{"formula": "bare W(110)", "case": "dimethylbis(methylcyclopentadienyl)hafnium adsorbed on a full inhibitor layer of acetylacetone (enol) (bound by Hacac → C5H7O2* + ½ H2; 2.7 per nm²), less one molecule per cell,, 1.48 nm² cell", "xc": "transition-state theory on r²SCAN+rVV10", "remark": "not checked against measurements; with estimated vibrations", "Arrhenius desorption activation energy of the intact molecule at 250 °C [eV]": 1.85, "log10(ν_des / s⁻¹) for desorption of the intact molecule at 250 °C": 20.1, "log10 k_des (k_des in s⁻¹) for desorption of the intact molecule at 150 °C": -1.9, "log10 k_des (k_des in s⁻¹) for desorption of the intact molecule at 250 °C": 2.3, "log10 k_des (k_des in s⁻¹) for desorption of the intact molecule at 350 °C": 5.2}
{"formula": "bare TiN(100) surface", "case": "tricarbonyl(trimethylenemethane)ruthenium adsorbed on a full inhibitor layer of 1,2-ethanedithiol (bound by ethanedithiol → C2H5S2* + ½ H2; 3.4 per nm²), less one molecule per cell,, in-plane cell area 1.78 nm²", "xc": "transition-state theory on optB88-vdW//r²SCAN+rVV10", "remark": "not checked against measurements; the reference layer relaxed to a lower form; with estimated vibrations", "Arrhenius desorption activation energy of the intact molecule at 250 °C [eV]": 1.02, "log10 k_des (k_des in s⁻¹) for desorption of the intact molecule at 150 °C": 7.2, "log10 k_des (k_des in s⁻¹) for desorption of the intact molecule at 250 °C": 9.6, "log10 k_des (k_des in s⁻¹) for desorption of the intact molecule at 350 °C": 11.1}
{"formula": "clean, unfunctionalized surface of amorphous HfO2", "case": "tricarbonyl(trimethylenemethane)ruthenium adsorbed on a full inhibitor layer of aniline (bound by aniline → C6H6N* + H*; 1.7 per nm²), less one molecule per cell,, in-plane cell area 1.19 nm²", "xc": "transition-state theory on optB88-vdW//r²SCAN+rVV10", "remark": "not checked against measurements; one patch of a glass that a learned potential made; the reference layer relaxed to a lower form; with estimated vibrations", "Arrhenius desorption activation energy of the intact molecule at 250 °C [eV]": 1.06, "log10 k_des (k_des in s⁻¹) for desorption of the intact molecule at 150 °C": 5.2, "log10 k_des (k_des in s⁻¹) for desorption of the intact molecule at 250 °C": 7.7, "log10 k_des (k_des in s⁻¹) for desorption of the intact molecule at 350 °C": 9.3}
{"formula": "clean Ru(0001)", "case": "H2O adsorbed on a full inhibitor layer of 1,3-dimethylimidazol-2-ylidene (bound by IMe → C5H7N2* + ½ H2; 3.8 per nm²), in-plane cell area 1.57 nm²", "xc": "transition-state theory on optB88-vdW//r²SCAN+rVV10", "remark": "r2SCAN+rVV10 missed its lab check on layers' densities and losses; may be too slow, as its settled product isn't used", "Arrhenius desorption activation energy of the intact molecule at 250 °C [eV]": 0.39, "log10 k_des (k_des in s⁻¹) for desorption of the intact molecule at 150 °C": 10.5, "log10 k_des (k_des in s⁻¹) for desorption of the intact molecule at 250 °C": 11.4, "log10 k_des (k_des in s⁻¹) for desorption of the intact molecule at 350 °C": 12.0, "log10 k_des (k_des in s⁻¹) for desorption of the intact molecule at 450 °C": 12.4}
{"formula": "a-SiO2 with a surface OH coverage of 4.1 per nm²", "case": "bis(hexafluoroacetylacetonato)copper adsorbed, in-plane cell area 2.90 nm²", "xc": "transition-state theory on r²SCAN+rVV10", "remark": "not checked against measurements; one patch of a glass that a learned potential made; the slab has a lower form", "Arrhenius desorption activation energy of the intact molecule at 250 °C [eV]": 1.31, "log10(ν_des / s⁻¹) for desorption of the intact molecule at 250 °C": 18.6, "log10 k_des (k_des in s⁻¹) for desorption of the intact molecule at 150 °C": 3.0, "log10 k_des (k_des in s⁻¹) for desorption of the intact molecule at 250 °C": 6.0, "log10 k_des (k_des in s⁻¹) for desorption of the intact molecule at 350 °C": 8.0, "log10 k_des (k_des in s⁻¹) for desorption of the intact molecule at 450 °C": 9.5}